tetragonal Ag₂ZnSiSe₄ (I4̄); DFT-r2SCAN; bulk modulus 57 GPa
tetragonal LiCrTiO₄ (P4₃22); r2SCAN+U; net moment 0.0 μB per atom
orthorhombic SrV₂O₆ (Pnma); derived from HSE06, and from the study of self-trapping (r2SCAN, with the carrier's self-interaction removed), with any spin-orbit correction; computed band gap, with any spin-orbit shift, less the depth of the self-trapped electron's level 3.01 eV
hexagonal YIr₂Si(0001) slab (P6₃/mmc); r2SCAN+rVV10; work function 2.9 eV
Mg17Al12 (I-43m), (110) surface; DFT-r2SCAN; work function 3.8 eV
orthorhombic Li₂Ba₄Cd₃P₆ (Cmcm); DFT-r2SCAN; volume 25 Å³ per atom
orthorhombic SrPtZn(130) slab (Cmcm); DFT-r2SCAN; surface energy 0.7 J/m²
Li2CuGe (F-43m); r2SCAN+rVV10; net moment 0.0 μB per atom
orthorhombic ZrTi₂O₆ (Pbcn); DFT-HSE06; energy of formation -3.3 eV per atom
Na12Co4SiO4(CO3)4(PO4)3 (P1); r2SCAN+U; volume 12 Å³ per atom
monoclinic Mn₂FeSbO₆ (P2₁/c); r2SCAN+U; energy of formation -1.8 eV per atom
tetragonal LaBiO₂I₂ (P4mm); optB86b-vdW; volume 25 Å³ per atom